Simulation summary

With DFT (r2SCAN), we obtain for Ti4Ni5Zn (P4/mmm, tetragonal) a nearest-neighbour bond length d(Ni–Zn) of 2.53 angstrom and a nearest-neighbour bond length d(Ti–Ni) of 2.54 angstrom.